Calculated properties

- ZnInGaO4 [No. 160], hafnium dopant on a zinc site: r²SCAN with HSE06 band edges + a hydrogenic model with r²SCAN's band mass (remark: spin-orbit coupling matters here, and is left out; less sure for a partly filled d or f shell; the host's gap may be too narrow) (+2/+1) defect level above the top of the valence band 2.92 eV, (+2/+1) defect level below the bottom of the conduction band 0.11 eV, (+1/0) defect level above the top of the valence band 3.00 eV, donor ionization energy (+1/0) 0.03 eV
- P63mc 4H-SiC with 6.25% Sb occupancy of the Si sublattice (3.0×10²¹ cm⁻³), neutral dopant in a periodic supercell, quasi-cubic site with 4 C neighbors, undoped r2SCAN lattice parameters, 3m site symmetry, without SOC: LAK on r²SCAN geometries (remark: not checked against measurements; another form is close in energy, and other methods may prefer it) rms electron–defect scattering matrix element of the dopant multiplied by supercell volume Ω, for q = 1.18 Å⁻¹ at 0.00 eV from the conduction band edge 15 eV Å³
- AlH2(CH3) adsorbed on Al-terminated RuAl(100): detailed balance with unit sticking on optB88-vdW//rev-vdW-DF2 (remark: the same calculation in rev-vdW-DF2 missed its lab check on binding energies) log10 of the desorption rate constant in s⁻¹ at 200 °C -6.7, log10 of the desorption rate constant in s⁻¹ at 300 °C -2.4, log10 of the desorption rate constant in s⁻¹ at 400 °C 0.5
- β-Si3N4, interstitial boron, q = +1: DFT-HSE06 (remark: its small supercell probably lowers the symmetry) on-site force constant of B along the softest direction 9.2 eV/Å², on-site force constant of B along the intermediate principal axis 23.8 eV/Å², largest eigenvalue of the on-site force-constant matrix of B 42.0 eV/Å²